DFT results

We ran HSE06 on Ga3In4P6As in No. 8 and found that its calculated smallest direct gap is 1.587 eV.

We ran PBEsol+D3(BJ) on InAlPAs in Pmm2 (+1% uniaxial strain along [100]) and found that its hole conductivity effective mass (directional harmonic mean) is 0.177 m₀.

We ran HSE06 on In2PI in No. 187 (under an applied pressure of 2 GPa) and found that its calculated smallest direct gap is 0.639 eV.

We ran PET-MAD-S 1.6 (machine-learned potential) on PbTh in No. 221 and found that its formation energy is -0.43 eV/atom.

When a sheet of GeSSe is calculated with r2SCAN, the electron affinity χ is 5.84 eV.

When InAg in No. 187 (+2% [11-20] uniaxial strain) is calculated with LDA, the N(E) within ~0.2 eV of E_F is 0.283 states/eV per atom, the strain energy is 1.186 meV atom⁻¹ and the axial stress under uniaxial loading (tensile positive) is 0.925 GPa.

We ran PBEsol on NbMnGe2 in No. 4 and found that its formation energy is -0.24 eV/atom.

When K3ClBr2 in P3m1 (P3m1 order with 31% unlike pairs) is calculated with PBEsol, the formation energy is -1.86 eV/atom.